{"compound": "MgIn₃Bi₂", "space_group": "I4₁/amd, tetragonal", "method": "r2SCAN+rVV10", "volume [A^3/atom]": 28.1}
{"compound": "Ag4Zn15Al", "space_group": "P4/mmm", "method": "r2SCAN meta-GGA", "volume [A^3/atom]": 14.8}